Computed values

W₃S₂Se₂Te₂ in P3m1, -3% biaxial strain in the (0001) plane, other dimensions held; rev-vdW-DF2 (remark: doubtful: the gap is so narrow that the bands may be crossed or inverted); calculated smallest direct gap 0.608 eV
InGa₂BP₄ in R3m, on the lattice of InGa2BAs4; HSE06; calculated smallest direct gap 0.692 eV
Ti₂SnZrS₈ in P3m1; LDA; calculated smallest direct gap 0.408 eV
CO₂ in P6₂22; HSE12s; calculated smallest direct gap 9.365 eV
Cs2Na2HfSe4 in C222; r²SCAN; calculated smallest direct gap 3.298 eV
InGeTe₃ in P-31m; r2SCAN+rVV10; calculated smallest direct gap 0.965 eV
CsPH in P1; HSE06; calculated smallest direct gap 2.873 eV; shear modulus (Hill average) 3.41 GPa; Young's modulus (Hill average) 9.14 GPa; Poisson's ratio (Hill average) 0.338; longitudinal speed of sound in a polycrystal 2.252 km/s; transverse speed of sound in a polycrystal 1.114 km/s
HfSeH2 in R3m; RS-DDH; calculated smallest direct gap 1.114 eV
TiPt₂SSe₅ in Cm; HSE06+D3(BJ); calculated smallest direct gap 1.137 eV
C₈H₂₀Cl₄Se₂Sn in P2₁/c; DD-RSH-CAM; calculated smallest direct gap 5.476 eV
Sc3Ga2Al3P8 in Cmm2, -1.6% biaxial strain in the (001) plane; HSE06; calculated smallest direct gap 1.602 eV
CdHfF₆ in R-3; MS-B86bl; calculated smallest direct gap 6.494 eV